LDA predicts that γ-InSe (R3m) (+2.25% shear strain between [1-100] and [11-20]) has a lowest zone-center optical phonon frequency (negative if imaginary) of 39.09 cm⁻¹.